Q: What does HSE06 on r²SCAN geometries give for an O atom (bonded to 3 Ga; 3.52 Å from the defect) at an O vacancy holding one H (charge -1; as H on metal; the missing O was bonded to 2 Ga and 1 Zn; nearest metals Zn at 1.6 Å, Ga at 1.8 Å, Ga at 1.9 Å, Zn at 3.2 Å and In at 3.3 Å) in amorphous InGaZnO4 (remark: such values missed their lab check; a learned potential made the glass; it may ionize in a larger cell; metals trap two of the electrons, and in HSE06 such forms are almost never as stable as charge +1)?
A: The quadrupole coupling C_Q of ¹⁷O is 5.85 MHz.